According to N12, Sr2ZnAl3 in Cm has an electronic DOS in a window of about ±0.4 eV centered on the Fermi energy of 0.462 states/eV per atom.
According to TM, Sn substituting for Mg in Mg3Zr4 in P63/m (1 in 12) has an electronic DOS in a window of about ±0.4 eV centered on the Fermi energy of 0.835 states/eV per atom.
At the r2SCAN meta-GGA level, a substitutional Sc impurity at the Hf site (Sc_Hf) in Hf2Pt9Sb in #123 (1 out of 4) shows an electronic DOS in a window of about ±0.4 eV centered on the Fermi energy of 0.348 states/eV per atom.
At the HSE06 hybrid DFT level, a substitutional Hf impurity at the vanadium site (Hf_V) in VMo7 in #166 (1 out of 4) shows an electronic DOS in a window of about ±0.4 eV centered on the Fermi energy of 0.407 states/eV per atom.
According to r2SCAN meta-GGA, Hf5NbC3 in #157 has an electronic DOS in a window of about ±0.4 eV centered on the Fermi energy of 0.667 states/eV per atom, a highest zone-center phonon frequency of the computed cell of 616.2 cm^-1 and a ΔE_mix vs. P-3m1 Nb2C and P-3m1 Hf2C of 11.43 meV per atom.
According to r2SCAN meta-GGA, a substitutional S impurity at the B site (S_B) in BaIrRhB2 in #119 (1 out of 10) has an electronic DOS in a window of about ±0.4 eV centered on the Fermi energy of 0.296 states/eV per atom.
At the r2SCAN+rVV10 level, a substitutional Co impurity at the Si site (Co_Si) (next to 2 Si and 6 Zr) in zirconium disilicide in #15 (1 out of 20) shows an electronic DOS in a window of about ±0.4 eV centered on the Fermi energy of 0.254 states/eV per atom, a spin polarisation of the electronic states near the Fermi level of -11.42 %, a total magnetic moment per cell of 1.782 μB and a largest local magnetic moment (spin contribution) of 1.640 μB.
According to r2SCAN meta-GGA, a substitutional Ta impurity at the Nb site (Ta_Nb) (site 3 of 3) in Nb3Si5C8 in #156 (with 16.7% tantalum) has an electronic DOS in a window of about ±0.4 eV centered on the Fermi energy of 0.316 states/eV per atom.
According to r2SCAN meta-GGA, CaPd2In7 in #139 has an electronic DOS in a window of about ±0.4 eV centered on the Fermi energy of 0.346 states/eV per atom.
According to GGA-PBEsol, a neutral Y vacancy in Y2Pt2In3 in C2/m (28-atom cell) has an electronic DOS in a window of about ±0.4 eV centered on the Fermi energy of 0.578 states/eV per atom.
At the BLYP level, Re substituting for Mo in NbMoCr4 in F-43m (1 in 4) shows an electronic DOS in a window of about ±0.4 eV centered on the Fermi energy of 1.327 states/eV per atom.
At the HISS level, a substitutional Fe impurity at the Ir site (Fe_Ir) (13-fold site) in Ti2Ir6B in #123 (1 out of 24) shows an electronic DOS in a window of about ±0.4 eV centered on the Fermi energy of 0.229 states/eV per atom, a spin polarisation of the electronic states near the Fermi level of 1.28 %, a total magnetic moment per cell of 1.65 μB and a largest local magnetic moment (spin contribution) of 2.553 μB.